DFT results

At the r²SCAN+rVV10, harmonic level, orthorhombic tungsten hexafluoride shows a lowest frequency by r2SCAN with dispersion forces among the waves that double the primitive cell (negative if imaginary) of 21.4 cm⁻¹, a highest phonon at Γ without the LO shift by r2SCAN of 765 cm⁻¹, a lowest optical phonon at Γ (negative if imaginary) by r2SCAN of 34 cm⁻¹, a mean phonon frequency by r2SCAN of 321 cm⁻¹, a zero-point energy by r2SCAN of 59.7 meV per atom and a ratio of the lowest phonon gap's upper edge to its lower by r2SCAN with dispersion forces (1 if there is no gap) of 1.31.